gallium(III) nitride, Ti interstitial (Ti<sub>i</sub>), charge +2, spin 1, about C3v symmetry, nucleus: Ga with 4 N at 1.90 to 2.03 Å and 1 Ti at 2.65 Å, 2.65 Å from the atom with the most spin, mean of 3 alike by HSE (remark: the isotropic part lacks core polarization) => principal value of A(⁶⁹Ga) closest to zero -18.8 MHz, ⁶⁹Ga A-tensor eigenvalue of intermediate magnitude -19.8 MHz, gallium-69 hyperfine parameter along the principal axis of strongest coupling -22.1 MHz
amorphous Si3N4 with 4.3 NH2 and 4.3 NH per nm², MoO2Cl2 adsorbed on a full inhibitor layer of benzenethiol (bound by PhSH + NH2* → C6H5S* + NH3; 3.4 per nm²), 1.16 nm² cell by transition-state theory on r2SCAN+rVV10 (remark: not checked against measurements; one patch of a glass that a learned potential made; the slab has a lower form; with estimated vibrations) => Arrhenius activation energy of molecular desorption at 400 °C 0.61 eV, log10 of the pre-exponential for desorption of the adsorbed molecule without reaction, in s⁻¹, at 400 °C 17.6, log10(k<sub>des</sub>/s⁻¹) for molecular desorption at 250 °C 11.7, log10(k<sub>des</sub>/s⁻¹) for molecular desorption at 400 °C 13.0
aluminium nitride, C-H pair (C<sub>N</sub>–H<sub>i</sub>), charge -1, spin 1/2, about Cs symmetry by DD-PBE0 on HSE06 geometries (remark: this charge is never the stable one) => total spin-up minus spin-down population of the Al atoms 0.18 electrons, total spin-up minus spin-down population of the C atoms 0.24 electrons, total spin-up minus spin-down population of the H atoms 0.39 electrons, total spin-up minus spin-down population of the N atoms 0.18 electrons
surface-bound C<sub>2</sub>H<sub>6</sub> on aluminum-terminated RuAl(100) by optB88-vdW//rev-vdW-DF2 (remark: the same calculation in rev-vdW-DF2 missed its lab check) => energy of adsorption (negative = exothermic) -0.25 eV, ΔE<sub>form</sub> (ref. CH<sub>4</sub>(g) and H<sub>2</sub>(g)) 0.46 eV
amorphous phase of In-Ga-Zn-O with 2:2:1 cation stoichiometry, O atom (bonded to 1 In and 2 Ga at 1.83 to 2.32 Å), defect-free, quenched sample 1 by r2SCAN with semicore states (remark: such values missed their lab check; a learned potential made the glass) => C_Q(¹⁷O) 5.01 MHz
free-standing (112) slab of tetragonal (P42/nmc) ZrO<sub>2</sub> with 8 cation layers, indexed on a 3.6 × 3.6 × 5.2 Å cell, with 4 H2O taken up on each face per 37 Å² cell by PBEsol on r2SCAN+rVV10 geometries (remark: the same calculation in r2SCAN+rVV10 missed its lab check; it may have no barrier to the lower form; only metastable) => γ<sub>surf</sub> (mean of both faces, relative to the crystal and free H2O at 0 K) -0.65 J/m^2, adsorption energy per H<sub>2</sub>O relative to the bare film (negative if favorable) -1.290 eV
polar orthorhombic (Pca21) Hf0.5Zr0.5O2 with Lu on 12.5% of the cation sites and Nb on 12.5% of the cation sites, stress-free, one quasi-random Hf12Zr12Lu4Nb4O64 cell, lowest unconstrained path found for polarization reversal in 32 formula units by r2SCAN+rVV10 => V<sub>TS</sub> per cation 33.87 Å^3, calculated energy band gap (at the transition state) 3.60 eV
fcc Cu(111)/ZrN(001)/fcc Cu(111) junction with 4 atomic layers of rock-salt ZrN, listed from the bottom up, matched at 15:8:15 surface cells, strained by up to 1.7%, close-packed rows parallel, the two leads aligned by PBEsol + Landauer transport (remark: the same calculation in r2SCAN missed its lab check on sharp joins of pure metals; an idealized interface) => Sharvin-corrected specific resistance 2.93 fΩ m², mean electron reflectance 76.6 %, area-normalised Landauer conductance, G/A 0.2612 ×10¹⁵ S/m²
gas-phase SiH<sub>3</sub>⁺ formation via e⁻ + Zr(SiH<sub>3</sub>)<sub>4</sub> → Zr(SiH<sub>3</sub>)<sub>3</sub> + SiH<sub>3</sub>⁺ + 2e⁻ by PBE0-D3(BJ)//ωB97X-D3(BJ) (remark: not checked against measurements) => thermochemical onset at 0 K 10.50 eV
nitrogen occupying one zirconium site in a single layer of β-ZrNCl in vacuum by r2SCAN+rVV10+SOC (remark: such values missed their lab check) => E(2+/+) - E<sub>VBM</sub> -0.74 eV, E<sub>CBM</sub> - E(2+/+) 2.93 eV, vacuum-referenced (+2/+1) charge transition level -7.69 eV, E(-/2-) - E<sub>VBM</sub> 2.48 eV, E<sub>CBM</sub> - E(-/2-) -0.29 eV, vacuum-referenced (-1/-2) charge transition level -4.47 eV
α-cristobalite SiO2(101) with 4.9 single silanols per nm², N atom (in C9H17N2O3Zr; bonded to 2 C and Zr; accepting an H bond from O; one of 2 alike) of the adsorbed product of the step O-Zr(C5H5)(NMe2)2* + O3 → O-Zr(C5H5)(NMe2)(NMeCH2-OOOH)* (earlier: ZrCp(NMe2)3 binds at O-H and loses NMe2 as HNMe2), coverage 0.61 per nm² by HSE06 ΔSCF on r2SCAN+rVV10 geometries (remark: its lab check passed, but had no case like this; the product may have lower forms) => N 1s core-electron binding energy (CEBE) from the adsorbate-free substrate's vacuum level on a scale anchored to one measured line 403.76 eV
intermediate minimum on the potential energy surface for the gas-phase ligand exchange IrF<sub>6</sub> + BH<sub>3</sub> → IrHF<sub>5</sub> + BH<sub>2</sub>F, quartet, whose only reacting bonds are the old Ir-F and the new B-F by ωB97X-D3(BJ) => ΔS with respect to the free reactants at 298 K and 1 bar -75.2 J/(mol K), length of the additional F-B bond between the two reactants 1.56 angstrom, MBO of the extra F–B bond between the two reactants 0.63, Hirshfeld fragment charge (first reactant) -0.01 e, net unpaired spin population on the atoms from the first reactant 2.01
the gas-phase dissociative electron attachment e⁻ + SiMe3(OMe) → SiMe3⁻ + OCH3 by B2GP-PLYP-D3(BJ)//ωB97X-D3(BJ) (remark: not checked against measurements) => thermochemical onset at 0 K 4.25 eV
amorphous Al<sub>2</sub>O<sub>3</sub>/amorphous InGaZn<sub>4</sub>O<sub>7</sub> heterostructure, model's 4 Ga atoms bonded to five O in the amorphous InGaZn4O7 in a stack by PBEsol on HSE06 geometries (remark: atoms' shifts narrowly missed their lab check; one small model of the interface) => average Ga 2p binding-energy shift in the initial-state approximation, referenced to the mean of the gallium atoms inside the amorphous InGaZn<sub>4</sub>O<sub>7</sub> 0.00 eV, lowest value of the initial-state Ga 2p core-level shift (CLS) with the mean line inside the a-InGaZn<sub>4</sub>O<sub>7</sub> layer taken as zero -0.31 eV, highest initial-state Ga 2p binding energy shift with respect to the average inside the a-InGaZn<sub>4</sub>O<sub>7</sub> 0.38 eV
polar orthorhombic hafnium dioxide (Pca2<sub>1</sub>), Si-O pair (Si<sub>Hf</sub>–O<sub>i</sub>), in its lowest form at each charge by HSE (remark: not checked against measurements) => relaxation volume of the defect with charge 0 4.6 Å^3, biaxial strain coefficient of the formation energy, (001) plane, tensile strain positive, charge state q = 0 -214 meV/%, slope of defect formation energy vs. axial tensile strain, uniaxial stress in the [100] direction, q = 0 -62 meV/%
an isolated pair of neutral Mg and Ba atoms, lowest electronic state found, positive if the Ba end is positive by scalar-relativistic r2SCAN => dipole moment function μ(R) at R = 0.2 Å -1.46 D, dipole moment function μ(R) at R = 0.25 Å -0.94 D, dipole moment function μ(R) at R = 0.3 Å -4.08 D, dipole moment function μ(R) at R = 0.35 Å -3.67 D, dipole moment function μ(R) at R = 0.4 Å -3.13 D, dipole moment function μ(R) at R = 0.45 Å -1.44 D
CoH(PF<sub>3</sub>) on Co/Si-terminated CoSi(100) by rev-vdW-DF2 (remark: this method missed its lab check) => ΔE<sub>form</sub> (ref. Co(s), HF(g), PH<sub>3</sub>(g), H<sub>2</sub>(g)) -2.81 eV
iridium monosilicide (Pnma), freestanding NW (wire axis ∥ [001], D = 0.59 nm), 12 atoms per repeat, as Ir6Si6, 300 K, current along the wire by r²SCAN (remark: not checked against measurements; partly reconstructed from the ideal cut; magnetic here, unlike the bulk, perhaps spuriously; its moments gain little, and may vanish with more k-points) => conductance in the ballistic limit (Fermi energy shifted by -0.2 eV) 2.39 G₀, conductance in the ballistic limit (Fermi energy shifted by -0.1 eV) 2.48 G₀, conductance in the ballistic limit (Fermi energy shifted by +0.1 eV) 1.99 G₀, conductance in the ballistic limit (Fermi energy shifted by +0.2 eV) 1.75 G₀
gaseous TiF(OH)3⁺, doublet, cation of: fluorotrihydroxotitanium by ωB97X-D3(BJ) => largest ∠O–Ti–O 118 °
gas-phase DEA reaction CF<sub>3</sub>CH<sub>2</sub>CHF<sub>2</sub> + e⁻ → CHF<sub>2</sub>CH<sub>2</sub>CF<sub>2</sub>⁻ + F, parent molecule: 1,1,1,3,3-pentafluoropropane by ωB97M-V//ωB97X-D3(BJ) (remark: not checked against measurements) => thermochemical onset at 0 K 4.11 eV
dissociation step *CH<sub>3</sub>OH → *CH<sub>3</sub> + *OH on the (110) facet of Mo by RPBE//rev-vdW-DF2 (remark: not checked against measurements) => reaction energy with each species adsorbed separately -1.57 eV
nickel monoaluminide (Pm-3m), Ta substituting for Al at the (110) antiphase boundary, with a shift of 1/2[1-11], after sliding sideways from the ideal structure by r²SCAN (remark: not checked against measurements) => ΔE<sub>seg</sub> (site adjacent to the fault plane, nearest position, negative = segregation favored) -0.198 eV
clean (0001) surface of ruthenium, surface Ru atom (bonded to 9 Ru, and to O of the adsorbate; 0.1 Å above the adsorbate-free surface's top heavy atom; one of 2 alike) beside the adsorbed product of the step MoO2Cl2 → MoO2Cl* + Cl*, coverage 0.99 per nm² by RPBE ΔSCF on r2SCAN+rVV10 geometries (remark: its lab check passed, but had no case like this; the product may have lower forms) => Ru 3d5/2 core-electron binding energy (CEBE) from E<sub>F</sub> on a scale anchored to one measured line 279.90 eV, ΔBE(Ru 3d5/2) vs. the substrate peak -0.09 eV
Sr-doped polar orthorhombic ZrO<sub>2</sub> (Pca2₁) with Sr on 3.12% of cation sites and charge-compensating vacancies on 1.56% of O sites, (001) film at +1% biaxial strain, one quasi-random Zr31SrO63 cell, uniform polarization reversal through the tetragonal structure by LDA (remark: not checked against measurements; the tetragonal structure is distorted) => ferroelectric switching barrier 38.0 meV per formula unit, energy of the polarization-reversed state with respect to the starting state, for a fixed dopant arrangement 20.7 meV per formula unit, spontaneous polarization P<sub>s</sub> (half the switched charge along c) 48.1 μC/cm²
Mg2Ir5B2As (P4/mbm), r2SCAN structure by r2SCAN+SOC + Boltzmann transport with a constant relaxation time (remark: the same calculation in r2SCAN missed its lab check on Hall coefficients for a constant mean free path; may not be converged; so anisotropic that a polycrystal's value can lie far from the mean) => ordinary low-field Hall coefficient R<sub>H</sub> for B ∥ a at 295 K (negative for electrons) 0.504 ×10⁻¹⁰ m³/C, ordinary Hall resistivity per unit field ρ<sub>H</sub>/B at 295 K for weak B along c (negative for electron-like conduction) -8.96 ×10⁻¹⁰ m³/C, directional mean of the ordinary Hall coefficient for ω<sub>cτ</sub> ≪ 1 at 295 K (R<sub>H</sub> < 0 for electrons) -2.65 ×10⁻¹⁰ m³/C
Co substituting for Si at the coincidence interface of Si-terminated CoSi2(111) with two sheets of graphene, one antisite atom per 1.10 nm², matched at 3:7 surface cells, rotated by 10.9°, graphene strained by 0.1% and 0.1% by rev-vdW-DF2 (remark: the same calculation in r2SCAN missed its lab check; an idealized interface, with no sites tried inside the graphene) => Rice–Wang ΔW<sub>sep</sub> per antisite atom (CoSi<sub>2</sub> fracture surface, < 0 embrittling) -0.05 eV
Cl-passivated Si(001)-(2×1) with one C atom immediately below the reaction site, reaction H(g) + Cl* → HCl(g) (abstraction by a radical) at a surface Si atom, 2.36 nm² cell by transition-state theory on HSE06-D3(BJ)//r2SCAN+rVV10 (remark: r2SCAN+rVV10 missed its lab check on barriers) => base-10 logarithm of the per-site rate (s⁻¹, per free site) of barrier crossing from the gas at 1 Torr and 400 °C 2.8, base-10 logarithm of the per-site rate (s⁻¹, per free site) of barrier crossing from the gas at 1 Torr and 600 °C 3.5, base-10 logarithm of the per-site rate (s⁻¹, per free site) of barrier crossing from the gas at 1 Torr and 800 °C 4.0, base-10 logarithm of the per-site rate (s⁻¹, per free site) of barrier crossing from the gas at 1 Torr and 1000 °C 4.3
Bi atom inserted into amorphous Al<sub>2</sub>O<sub>3</sub>, charge +1, Fermi level at mid-gap, mean over cells' lowest sites by PBEsol on r2SCAN geometries (remark: not checked against measurements; a learned potential made the glass) => formation energy with μ_Bi = E(bulk Bi) 2.52 eV, solution energy relative to an isolated Bi atom -0.38 eV
transition state (TS) for gas-phase formation of Hf(NHSi(NH<sub>2</sub>)<sub>3</sub>)Cl<sub>3</sub> and HCl from HfCl<sub>4</sub> and Si(NH<sub>2</sub>)<sub>4</sub>, singlet path; second reactant: a molecular model of an amino group; surface modeled: silicon nitride by ωB97X-D3(BJ) (remark: another of the model's groups binds in the highest saddle, which may lie too low) => breaking hafnium–chlorine bond distance 3.48 angstrom, Hf–Cl Mayer BO (bond being broken) 0.15, breaking hydrogen–nitrogen bond distance 1.73 angstrom, H–N Mayer BO (bond being broken) 0.10, length of the developing hafnium–nitrogen bond 2.11 angstrom, Mayer bond order of the forming Hf-N bond 0.85
reaction Al(Me-amd)I2* → AlI2* + Me-amd* on Al-terminated θ-CuAl2(001), Me-amd: N,N'-dimethylacetamidinate by harmonic transition-state theory on rev-vdW-DF2 (remark: this method missed its lab check on barriers; only an estimate, as no saddle converged) => log10 of the forward rate constant in s⁻¹ at 200 °C 9.2, log10 of the forward rate constant in s⁻¹ at 300 °C 10.1, log10 of the forward rate constant in s⁻¹ at 400 °C 10.7, log₁₀(k_−1/s⁻¹), reverse step, per site with θ = 1 for each reacting adsorbate, T = 300 °C 8.6, log10 of the reaction probability per incident gas molecule at 300 °C 0.0
elementary step cyclo[CCCHCHCHCH]* → cyclo[CCCCHCHCH]* + H* on the Rh(211) surface by optB88-vdW//rev-vdW-DF2 (remark: not checked against measurements) => reaction energy with each species adsorbed separately 0.26 eV
CoCl<sub>2</sub>* + B* → CoCl* + BCl* step on the (0001) surface of Co by r2SCAN+rVV10//rev-vdW-DF2 (remark: this method puts whole depositions too far uphill) => reaction energy with each species adsorbed separately -0.35 eV